Calculated properties

When WCl5 adsorbed on a full inhibitor layer of acetic acid (bound by AcOH + OH* → C2H3O2* + H2O; 3.4 per nm²), less one molecule per cell, on non-crystalline SiO2 with 4.1 surface OH groups per square nanometer (1.45 nm² cell) is calculated with r2SCAN+rVV10 (remark: not checked against measurements; one patch of a glass that a learned potential made; the slab has a lower form), the ΔE_ads for the molecularly adsorbed state (negative = stable) is -1.29 eV. We ran r2SCAN meta-GGA on an O atom (bonded to 2 In and 1 Zn; 3.74 Å from the defect) at an O vacancy holding two H (charge 0; as two H on metals; the missing O was bonded to 2 In and 1 Ga; nearest metals Ga at 1.9 Å, In at 2.0 Å, In at 2.5 Å, Zn at 3.1 Å and Ga at 3.4 Å) in a-InGaZnO4 (cooling rate 3 K/ps) (remark: such values missed their lab check; a learned potential made the glass) and found that its NQCC C_Q for ¹⁷O is 4.68 MHz and its asymmetry ηQ of the quadrupole coupling tensor is 0.78. We ran LAK on r2SCAN geometries on a Zn atom (bonded to 4 O; 2.92 Å from the defect) at an O vacancy (charge +2; the missing O was bonded to 1 Ga and 3 Zn; nearest metals Zn at 2.2 Å, Zn at 2.4 Å, Ga at 2.7 Å, Zn at 2.9 Å and In at 3.5 Å) in amorphous phase of In-Ga-Zn-O with 1:2:1 cation stoichiometry (remark: such values missed their lab check; a learned potential made the glass; the sign means little, as η is near 1) and found that its ⁶⁷Zn quadrupolar coupling constant C_Q is 32.9 MHz. We ran r2SCAN meta-GGA on substitutional Cu (CuOs) in osmium (space group P63/mmc, no. 194) (remark: not checked against measurements) and found that its solution energy of Cu relative to bulk Cu is 1.41 eV.